Ba2Ca2ZnCd (Pm) by vdW-DF-C09 (remark: doubtful: it includes the strain energy of another functional's geometry) => energy of mixing from BaCaZn and BaCaCd in the Cmcm structure 7.003 meV/atom